{"compound": "ordered Hg0.5Zn0.5Se", "space_group": "No. 156", "method": "MACE-MPA-0+D3(BJ) (machine-learned potential)", "elastic tensor component C44 [GPa]": 11.44, "ν (Hill average)": 0.373, "polycrystalline P-wave velocity [km s⁻¹]": 3.279, "speed of sound (shear waves, polycrystal) [km s⁻¹]": 1.474, "Debye temperature derived from elastic moduli [K]": 167.0}
{"compound": "Ga4HfGeSi2O14", "space_group": "Cm", "method": "rSCAN", "remark": "doubtful: it includes the strain energy of another functional's geometry", "formation energy per atom [eV per atom]": -2.52}